DFT results

Co2Al [Cmmm]
functional: OFR2
average DOS within approximately ±0.2 eV of the Fermi level: 0.670 states/eV per atom
spin polarisation of the electronic states near the Fermi level: -23.90 %
max. atomic spin moment m_s: 1.900 Bohr magnetons